Calculated properties

Compound	Space group	Theory	Interband ε2 at 0.5 eV	Interband ε2 at 0.75 eV	Interband ε2 at 1 eV	Interband ε2 at 1.25 eV	Interband ε2 at 1.5 eV	Interband ε2 at 2 eV
HfPt7Ge2	I4/mmm	r2SCAN meta-GGA	28	26	23	19	23	32